* gas-phase reaction Si(CH3)3(OCH3) + Si(OH)(CH3)(OSiH3)2 → Si(CH3)(OSiH3)2(OSi(CH3)3) + CH3OH, second reactant: a molecular model of a silanol beside a methyl; surface modeled: a low-k organosilicate: PW6B95-D3(BJ)//ωB97X-D3(BJ) (remark: not checked against measurements) reaction enthalpy at 298 K -30.9 kJ/mol
* gas-phase reaction Zr(N(CH3)2)3Cp → ZrH(N(CH3)2)2Cp + CH3NCH2: ωB97M-V//PBE0-D3(BJ) (remark: not checked against measurements) reaction enthalpy at 298 K 176.2 kJ/mol
* insertion WOF₄(g) + SiCl₂(g) → WO(SiCl₂F)F₃(g): PBE0-D3(BJ)//ωB97X-D3(BJ) (remark: the same calculation in ωB97M-V missed its lab check on transition metals' reaction enthalpies) reaction enthalpy at 298 K -154.2 kJ/mol
* gas-phase reaction Al(CH3CH(CH2)CH3)2Cp → Al(CH3CH(CH2)CH3)(CH3)Cp + CH3CHCH2: ωB97M-V//PBE0-D3(BJ) (remark: not checked against measurements) reaction enthalpy at 298 K 81.9 kJ/mol
* gas-phase reaction Ru(C2H5)Cp(CO)2 + cyclo[OSiH2OSiH2] → Ru(OSiH2OSiH2CH2CH3)Cp(CO)2, second reactant: a molecular model of a siloxane ring of two Si; surface modeled: silica: PBE0-D3(BJ)//ωB97X-D3(BJ) (remark: not checked against measurements) reaction enthalpy at 298 K -31.7 kJ/mol
* gas-phase reaction Hf(N(CH3)2)4 + cyclo[CH2SiH2CH2SiH2] → Hf(CH2SiH2CH2SiH2N(CH3)2)(N(CH3)2)3, second reactant: a molecular model of a carbosilane ring of two Si; surface modeled: a low-k organosilicate: PBE0-D3(BJ)//ωB97X-D3(BJ) (remark: not checked against measurements; the new group bends back onto the metal, which a surface may not allow) reaction enthalpy at 298 K -76.0 kJ/mol
* gas-phase reaction cyclo[C(CH3)CH2CH2CHCHCH] → cyclo[C(CH2)CH2CHCHCHCH] + H2: optB88-vdW//PBE0-D3(BJ) (remark: not checked against measurements) reaction enthalpy at 298 K 96.7 kJ/mol
* abstraction RuF₅(g) + SiCl₃(g) → RuF₄(g) + SiCl₃F(g): r2SCAN-D4//ωB97X-D3(BJ) (remark: the same calculation in ωB97M-V missed its lab check on transition metals' reaction enthalpies) reaction enthalpy at 298 K -336.9 kJ/mol
* the gas-phase reaction MoHF5 → MoF4 + HF: PBE0-D3(BJ) (remark: not checked against measurements) reaction enthalpy at 298 K -53.4 kJ/mol, reaction entropy at 298 K and 1 bar 165 J/(mol K)
* gas-phase reaction MoOCl4 → MoCl4 + O: CCSD(T)//PBE0-D3(BJ) (remark: not checked against measurements) reaction enthalpy at 298 K 459.3 kJ/mol
* the gas-phase abstraction SiH2I2 + SiH3 → SiH2I + SiH3I: PBE0-D3(BJ)//ωB97X-D3(BJ) reaction enthalpy at 298 K -8.3 kJ/mol
* gas-phase ligand exchange between PtF₆ and BH₃ to form PtHF₅ and BH₂F: PW6B95-D3(BJ)//ωB97X-D3(BJ) (remark: not checked against measurements; a species has a lower, rearranged form; strong spin-orbit coupling is left out) reaction enthalpy at 298 K -254.6 kJ/mol